gaseous CF3COOH, name: trifluoroacetic acid by ωB97M-V//ωB97X-D3(BJ) → cation relaxation energy (E_relaxed − E_neutral geometry) -0.43 eV
gaseous Ir(allyl)(CO), name: (allyl)(carbonyl)iridium by ωB97M-V//ωB97X-D3(BJ) → cation relaxation energy (E_relaxed − E_neutral geometry) -0.21 eV, energy of the relaxed anion relative to the anion at the neutral geometry -0.15 eV
gaseous TeHMe, name: hydrido(methyl)tellurium by ωB97M-V//ωB97X-D3(BJ) → cation relaxation energy (E_relaxed − E_neutral geometry) -0.01 eV
gaseous B(SiH3)3, name: tris(silyl)borane by ωB97M-V//ωB97X-D3(BJ) → E(cation//rearranged cation) − E(cation//neutral) -1.28 eV, energy of the relaxed anion relative to the anion at the neutral geometry -0.37 eV
gaseous Zn(OH)(iPr-amd), name: (N,N'-diisopropylacetamidinato)(hydroxo)zinc by ωB97M-V//ωB97X-D3(BJ) → cation relaxation energy (E_relaxed − E_neutral geometry) -0.18 eV
gaseous HfCp(OH), name: (cyclopentadienyl)(hydroxo)hafnium by ωB97M-V//ωB97X-D3(BJ) (remark: spin-contaminated) → cation relaxation energy (E_relaxed − E_neutral geometry) -0.29 eV, energy of the relaxed anion relative to the anion at the neutral geometry -0.02 eV
gaseous ZrCl4(NHMe2), name: tetrachloro(dimethylamine)zirconium by ωB97M-V//ωB97X-D3(BJ) → cation relaxation energy, E(relaxed) − E(at neutral geometry), for a cation in loosely bound fragments -1.86 eV, energy of the relaxed anion relative to the anion at the neutral geometry -0.46 eV
gaseous WF(OH), name: fluoro(hydroxo)tungsten by ωB97M-V//ωB97X-D3(BJ) (remark: a ground state's spin is unsure) → cation relaxation energy (E_relaxed − E_neutral geometry) -0.06 eV, energy of the relaxed anion relative to the anion at the neutral geometry -0.49 eV